First-principles data

When orthorhombic YTi2Ge4 (Immm, no. 71) is calculated with HISS+SOC, the density of states within about 0.2 eV of the Fermi level is 0.360 states/eV per atom.
We ran r2SCAN on IrCo4 (C2/m) and found that its density of states within about 0.2 eV of the Fermi level is 0.936 states/eV per atom, its spin polarisation near the Fermi level is -58.47 % and its largest spin moment on one atom is 1.906 μB.
We ran HSE06+D3(BJ) on SnZrSe2Te2 (Cm) (-3.6% biaxial strain in the (100) plane, other dimensions held) and found that its density of states within about 0.2 eV of the Fermi level is 0.162 states/eV per atom.
When tetragonal ZnTiGa2 (P4/mmm, no. 123) is calculated with PBEsol, the density of states within about 0.2 eV of the Fermi level is 0.274 states/eV per atom, the mean Fermi velocity is 7.024 10⁵ m/s, the shear modulus (Hill average) is 75.13 GPa, the Young's modulus (Hill average) is 185.8 GPa, the elastic constant C11 is 214.3 GPa and the elastic constant C12 is 67.53 GPa.
When hexagonal U3RuRh2Sn3 (P-6, no. 174) is calculated with optB88-vdW, the density of states within about 0.2 eV of the Fermi level is 1.596 states/eV per atom, the spin polarisation near the Fermi level is 82.99 % and the largest spin moment on one atom is 1.874 μB.
When tetragonal MnCo2Al5 (I4/mmm, no. 139) is calculated with r2SCAN, the density of states within about 0.2 eV of the Fermi level is 0.284 states/eV per atom, the spin polarisation near the Fermi level is 17.26 % and the largest spin moment on one atom is 2.755 μB.
We ran LDA on orthorhombic Ti2TaAl3 (Cmmm, no. 65) and found that its density of states within about 0.2 eV of the Fermi level is 0.687 states/eV per atom.
When Heusler VCo2Si is calculated with HSE12s, the density of states within about 0.2 eV of the Fermi level is 0.297 states/eV per atom, the spin polarisation near the Fermi level is 90.42 % and the largest spin moment on one atom is 1.537 μB.